DFT results

GGA-PBEsol predicts that Sr$_3$O$_2$Se (space group P$\bar{3}$m1) has a volume of 20.6 Å³/atom.